At the PET-OMAD-S (machine-learned potential) level, orthorhombic magnesium silicon nitride (ε_biax = -0.5% in the (010) plane) shows a volume of 10.6 Å^3/atom.
According to GGA-PBE, Al3Ni3Zr2Y [Imm2] (ε_biax = +2.4% in the (001) plane) has a lattice parameter a of 7.302 angstrom, a b-axis length of 12.38 angstrom, a cell length c of 6.843 angstrom, a volumetric mass density of 5.674 g/cc, an average distance from each atom to its closest neighbor of 2.604 angstrom and a shortest Ni–X distance (X in the first shell) of 2.473 angstrom.
According to HSE06@PBE, cadmium selenide [P63mc] (constrained to the CdS lattice) has a calculated E_gap of 1.80 eV. Measurements on unstrained CdSe (P63mc) find a band gap of 1.7 eV (bulk).
According to rigid-ion Morse (force field), ZnMgO2 [Ima2] ([010] axis strained uniaxially by +0.75%) has a volume of 11.9 Å^3/atom.
According to PET-MAD-S 1.6+D3(BJ) (machine-learned potential), YSc5N6 [C2/m] has a VRH shear modulus G of 160.6 GPa and a Young's modulus (Voigt–Reuss–Hill average) of 375.7 GPa.
According to PET-MAD-S 1.6 (machine-learned potential), HgPb2Se3 [P-3m1] has a min. optical phonon freq. at Γ (imag. as negative) of 38.43 cm⁻¹.
According to LAK, a two-dimensional crystal of platinum diselenide (uniaxially strained in-plane by +0.5%, normal to a shortest lattice vector) has an electron affinity (EA) of 4.37 eV.
At the RPBE level, TiSiC2 [P63mc] shows a hole effective mass mh* harmonically averaged over directions of 0.690 m_e.